crystal & space group & case & theory & ionisation energy [eV] \\
\hline
Ag2GeS2Te & Imm2 & (100) surface, 6.2 Å film & DFT (r2SCAN) & 5.42 \\
ordered Sn0.6Ge0.4Se2 & C2/m & ultrathin sheet, 2L & rVV10 & 5.96 \\